Calculated properties

rutile TiO2, (110) film clamped to the lattice of MoO2, space group Imma / r²SCAN+rVV10 (remark: not checked against measurements) / strain energy relative to the stress-free cell: 175.4 meV per formula unit / mean in-plane stress (positive if tensile): -8.7 GPa / strain imposed on the film's plane through the basal lattice constant (positive if tensile): 5.76 % / strain imposed on the film's plane through lattice constant c (positive if tensile): -5.76 %
Al-doped rutile TiO₂ with 1 Al replacing Ti and 1 interstitial H per 8 formula units, most stable configuration found, (001)-oriented film, -2% in-plane biaxial strain, P1 symmetry / LDA (remark: not checked against measurements) / strain energy relative to the stress-free cell: 27.5 meV per formula unit / mean in-plane stress (positive if tensile): -7.6 GPa
rutile TiO₂ supercell (8 formula units) with 1 Hf substituting for Ti, (101) film coherently strained to SnO₂, space group P1 / r²SCAN+rVV10 (remark: not checked against measurements; for one orientation of the dopants) / strain energy relative to the stress-free cell: 77.0 meV per formula unit / mean in-plane stress (positive if tensile): 9.5 GPa / strain imposed on the film's plane through the basal lattice constant (positive if tensile): 2.74 % / strain imposed on the film's plane through lattice constant c (positive if tensile): 7.18 %
rutile polymorph of TiO₂, (111) film strained 25% of the way to the lattice of RuO2, space group Imma / PBEsol (remark: not checked against measurements) / strain energy relative to the stress-free cell: 1.6 meV per formula unit / mean in-plane stress (positive if tensile): -1.1 GPa / strain imposed on the film's plane through the basal lattice constant (positive if tensile): -0.69 % / strain imposed on the film's plane through lattice constant c (positive if tensile): 1.31 %
SrTiO₃ in its perovskite form, (110) film coherently strained to SrMoO₃, space group P1 / r²SCAN+rVV10 (remark: not checked against measurements; its symmetry isn't settled) / strain energy relative to the stress-free cell: 30.5 meV per formula unit / mean in-plane stress (positive if tensile): 4.9 GPa / imposed biaxial strain (positive if tensile): 1.63 %
Ruddlesden-Popper Sr3Ti2O7, (001) film clamped to the lattice of SrVO3, space group Ccce / r²SCAN+rVV10 (remark: not checked against measurements) / strain energy relative to the stress-free cell: 113.0 meV per formula unit / mean in-plane stress (positive if tensile): -6.4 GPa / imposed biaxial strain (positive if tensile): -1.86 %
perovskite SrTiO₃ with 3 Sr replaced by Ba in a supercell of 4 formula units, lowest arrangement found, (001) film clamped to the lattice of SrRuO3, space group P4mm / LDA (remark: not checked against measurements; for one orientation of the dopants) / strain energy relative to the stress-free cell: 23.0 meV per formula unit / mean in-plane stress (positive if tensile): -4.6 GPa / imposed biaxial strain (positive if tensile): -1.54 %
rutile TiO2 with 1 Mg for Ti and 1 O vacancy in 8 formula units, lowest arrangement found, (001) film at 0% biaxial strain, space group Cm / r²SCAN+rVV10 (remark: not checked against measurements) / strain energy relative to the stress-free cell: 0.0 meV per formula unit / mean in-plane stress (positive if tensile): 0.0 GPa
TiO₂:Y (rutile, 2 Y_Ti + 1 V_O in 8 f.u.), IrO₂-clamped (110) epitaxial film, most stable arrangement identified, space group Cm / PBEsol (remark: not checked against measurements; the rutile cell is partly reconstructed; for one orientation of the dopants) / strain energy relative to the stress-free cell: 69.7 meV per formula unit / mean in-plane stress (positive if tensile): -1.7 GPa / strain imposed on the film's plane through the basal lattice constant (positive if tensile): -5.80 % / strain imposed on the film's plane through lattice constant c (positive if tensile): 1.10 %
GdScO₃ in its perovskite form, P21/m phase, (001) film, biaxial strain of -3% / LDA (remark: not checked against measurements) / strain energy relative to the stress-free cell: 109.7 meV per formula unit / mean in-plane stress (positive if tensile): -10.1 GPa
rutile TiO₂ supercell (8 formula units) with 1 Si substituting for Ti, C2/m phase, (001) film, biaxial strain of 0% / r²SCAN+rVV10 (remark: not checked against measurements) / strain energy relative to the stress-free cell: 0.0 meV per formula unit / mean in-plane stress (positive if tensile): 0.0 GPa
rutile polymorph of TiO₂, (101) film clamped to the lattice of SnO2, space group Pc / r²SCAN+rVV10 (remark: not checked against measurements) / strain energy relative to the stress-free cell: 116.2 meV per formula unit / mean in-plane stress (positive if tensile): 11.3 GPa / strain imposed on the film's plane through the basal lattice constant (positive if tensile): 3.56 % / strain imposed on the film's plane through lattice constant c (positive if tensile): 8.48 %
perovskite SrTiO₃ with 4 Sr replaced by Ca in a supercell of 8 formula units, one quasi-random cell, (001) film clamped to the lattice of SrVO3, space group Pm / LDA (remark: not checked against measurements; the perovskite cell's tilts and polarity may come from its cation order; for one orientation of the dopants) / strain energy relative to the stress-free cell: 20.0 meV per formula unit
rutile TiO₂ supercell (8 formula units) with 1 Ge substituting for Ti, (101) film coherently strained to SnO₂, space group P1 / r²SCAN+rVV10 (remark: not checked against measurements) / strain energy relative to the stress-free cell: 137.3 meV per formula unit / mean in-plane stress (positive if tensile): 12.0 GPa / strain imposed on the film's plane through the basal lattice constant (positive if tensile): 4.01 % / strain imposed on the film's plane through lattice constant c (positive if tensile): 8.70 %
perovskite LaLuO3, (001) film at 0% biaxial strain, space group Pnma / LDA (remark: not checked against measurements) / strain energy relative to the stress-free cell: 0.0 meV per formula unit / mean in-plane stress (positive if tensile): 0.0 GPa
SrTiO₃ in its perovskite form, pseudomorphic (111) layer, biaxial strain ε_∥ = +3%, Cc / PBEsol (remark: not checked against measurements) / strain energy relative to the stress-free cell: 97.3 meV per formula unit / mean in-plane stress (positive if tensile): 8.3 GPa
BaTiO₃ in its perovskite form, (110) film at -2% biaxial strain, space group Amm2 / LDA (remark: not checked against measurements) / strain energy relative to the stress-free cell: 52.6 meV per formula unit / mean in-plane stress (positive if tensile): -7.7 GPa
perovskite SrTiO₃ with 1 Ti replaced by Zr in a supercell of 4 formula units, biaxially strained (110) film, ε = -2%, space group P1 / LDA (remark: not checked against measurements; for one orientation of the dopants) / strain energy relative to the stress-free cell: 62.3 meV per formula unit / mean in-plane stress (positive if tensile): -7.2 GPa
perovskite SrTiO₃ with 1 Ti replaced by Hf in a supercell of 4 formula units, (111) film coherently strained to SrRuO₃, space group P1 / PBEsol (remark: not checked against measurements; for one orientation of the dopants) / strain energy relative to the stress-free cell: 13.2 meV per formula unit / mean in-plane stress (positive if tensile): -3.2 GPa / imposed biaxial strain (positive if tensile): -1.06 %
rutile TiO2 with 1 Hf for Ti in 8 formula units, (001) film at +2% biaxial strain, space group C2 / r²SCAN+rVV10 (remark: not checked against measurements) / strain energy relative to the stress-free cell: 27.4 meV per formula unit / mean in-plane stress (positive if tensile): 6.3 GPa
KNbO₃ in its perovskite form, (001) film at +3% biaxial strain, space group Amm2 / PBEsol (remark: not checked against measurements) / strain energy relative to the stress-free cell: 44.6 meV per formula unit / mean in-plane stress (positive if tensile): 3.9 GPa
perovskite SrTiO₃ with 4 Sr replaced by Ca in a supercell of 8 formula units, one quasi-random cell, (001) film clamped to the lattice of SrRuO3, space group Pm / LDA (remark: not checked against measurements; the perovskite cell's tilts and polarity may come from its cation order; for one orientation of the dopants) / strain energy relative to the stress-free cell: 9.4 meV per formula unit
RP-structured Sr₅Ti₄O₁₃, pseudomorphic (001) layer, biaxial strain ε_∥ = +0.5%, Cc / PBEsol (remark: not checked against measurements) / strain energy relative to the stress-free cell: 11.1 meV per formula unit / mean in-plane stress (positive if tensile): 1.2 GPa
rutile polymorph of TiO₂, C2/m film, (111) orientation, epitaxially clamped to IrO₂ / r²SCAN+rVV10 (remark: not checked against measurements; its symmetry isn't settled) / strain energy relative to the stress-free cell: 31.9 meV per formula unit / mean in-plane stress (positive if tensile): -2.1 GPa / strain imposed on the film's plane through the basal lattice constant (positive if tensile): -2.40 % / strain imposed on the film's plane through lattice constant c (positive if tensile): 7.12 %
perovskite BaTiO3, (001) film clamped to the lattice of SrMoO3, space group Cm / LDA (remark: not checked against measurements) / strain energy relative to the stress-free cell: 3.0 meV per formula unit / mean in-plane stress (positive if tensile): -1.2 GPa / imposed biaxial strain (positive if tensile): -0.73 %
TiO₂:Al (rutile, 2 Al_Ti + 1 V_O in 16 f.u.), lowest-energy arrangement considered, (101) film with in-plane lattice parameters fixed to those of MoO₂, SG P1 / r²SCAN+rVV10 (remark: not checked against measurements; the rutile cell can't hold a distortion that may lower it; for one orientation of the dopants) / strain energy relative to the stress-free cell: 112.5 meV per formula unit / mean in-plane stress (positive if tensile): 11.2 GPa / strain imposed on the film's plane through the basal lattice constant (positive if tensile): 6.13 % / strain imposed on the film's plane through lattice constant c (positive if tensile): -5.44 %
rutile TiO₂ supercell (8 formula units) with 1 Hf substituting for Ti, (110) film clamped to the lattice of IrO2, space group Imm2 / PBEsol (remark: not checked against measurements; functionals give different space groups; for one orientation of the dopants) / strain energy relative to the stress-free cell: 115.5 meV per formula unit / mean in-plane stress (positive if tensile): 2.9 GPa / strain imposed on the film's plane through the basal lattice constant (positive if tensile): -3.42 % / strain imposed on the film's plane through lattice constant c (positive if tensile): 5.98 %
rutile TiO2 with 1 Al for Ti and 1 interstitial H in 8 formula units, lowest arrangement found, (101) film clamped to the lattice of MoO2, space group P1 / r²SCAN+rVV10 (remark: not checked against measurements; for one orientation of the dopants) / strain energy relative to the stress-free cell: 101.1 meV per formula unit / mean in-plane stress (positive if tensile): 10.3 GPa / strain imposed on the film's plane through the basal lattice constant (positive if tensile): 5.88 % / strain imposed on the film's plane through lattice constant c (positive if tensile): -5.50 %
TiO₂:Al (rutile, 2 Al_Ti + 1 V_O in 16 f.u.), (110) film, biaxial strain ε = +2%, minimum-energy configuration among those sampled, Cm space group / PBEsol (remark: not checked against measurements; the rutile cell can't hold a distortion that may lower it; for one orientation of the dopants) / strain energy relative to the stress-free cell: 33.5 meV per formula unit / mean in-plane stress (positive if tensile): 8.1 GPa
CaZrO₃ in its perovskite form, P21/m phase, (001) film, biaxial strain of -3% / PBEsol (remark: not checked against measurements) / strain energy relative to the stress-free cell: 115.3 meV per formula unit / mean in-plane stress (positive if tensile): -10.0 GPa
CaHfO₃ in its perovskite form, P1̄ phase, (110) film, biaxial strain of 0% / PBEsol (remark: not checked against measurements) / strain energy relative to the stress-free cell: 9.5 meV per formula unit / mean in-plane stress (positive if tensile): -0.3 GPa
rutile TiO₂ supercell (8 formula units) with 1 Si substituting for Ti, (110) film coherently strained to SnO₂, space group P1 / LDA (remark: not checked against measurements; for one orientation of the dopants) / strain energy relative to the stress-free cell: 387.1 meV per formula unit / mean in-plane stress (positive if tensile): 13.9 GPa / strain imposed on the film's plane through the basal lattice constant (positive if tensile): 4.84 % / strain imposed on the film's plane through lattice constant c (positive if tensile): 10.27 %